Calculations on MoIr$_{2}$Co (space group No. 139) with mBEEF yield a density of states within about 0.2 eV of the Fermi level of 0.540 states/eV per atom, a mean Fermi velocity of 4.920 10⁵ m/s, a spin polarisation near the Fermi level of -7.07 % and a largest spin moment on one atom of 1.792 μB.
With r2SCAN meta-GGA, we obtain for Ti4VGa3 (space group I4/mcm) (remark: doubtful) a density of states within about 0.4 eV of the Fermi level of 0.695 states/eV per atom, a spin polarisation near the Fermi level of -0.64 % and a largest spin moment on one atom of 0.839 μB.
Calculations on a (100)-oriented film of V$_{5}$Mo$_{2}$ (roughly 9 Å in thickness, corresponding to a {332} face of the cubic parent) with r2SCAN meta-GGA yield a density of states within about 0.2 eV of the Fermi level of 1.018 states/eV per atom.
With DFT (PBEsol), we obtain for ScPdSi (space group No. 187) a bulk modulus of 134 GPa.